Computed values

Ti3VC2P2 [P3m1], neutral C vacancy (next to 6 Ti), 32-atom cell, from the pure elements; DFT (PBEsol); E_f: 2.39 eV
Ti2V4W3 [P-3m1], (11-20) surface, 8.7 Å film; HSEsol; WF: 4.91 eV
tetragonal SnIn2ZnSr [I4mm], (100) face, thickness t = 9.5 Å; HSE12s (remark: doubtful: it includes the strain energy of another functional's geometry); surface energy σ: 0.53 J/m2
Zn2Sn2NAs3 [C2], Si substituting for As (site 1 of 2), 1 in 12; DFT (r2SCAN); cell length a: 12.25 angstrom; b: 5.648 angstrom; length of lattice vector c: 5.569 angstrom; mean dopant-site bond length (CN = 4): 2.553 angstrom; volumetric strain based on volume per atom: -0.235 %